First-principles data

## hydroxylated (101) face of α-cristobalite SiO2 with 4.9 OH nm⁻² present as single silanols, loss peak (mostly the O-H stretch of weakly hydrogen-bonded OH bonded to Si; the lower in wavenumber of 2 such) in the infrared difference spectrum (after less before, reacting groups only, field normal to the surface, 20 cm-1 line width) of the step O-HfCl3* + Me2NNH2 → O-HfCl2(NHNMe2)* + HCl (earlier: HfCl4 binds at O-H and loses Cl as HCl), 1.6 nm² cell
r2SCAN+rVV10 results
remark: such values missed their lab check in r2SCAN+rVV10; the product may have lower forms
harmonic frequency: 3717 cm⁻¹

## (0001) face of beta-Si3N4 carrying 6.0 NH2 sites and 6.0 NH sites per nm², band of the symmetric C-H stretch of CH3 bonded to C (2 modes per cell) at the reacting site after the step Ru(dmbd)(CO)3 → Ru(dmbd)(CO)2* + CO (dmbd = 2,3-dimethylbutadiene), 1.5 nm² cell
DFT (PBEsol) results
remark: such values missed their lab check in r2SCAN+rVV10; the product may have lower forms
intensity-weighted ⟨ν̃_harm⟩: 2939 cm⁻¹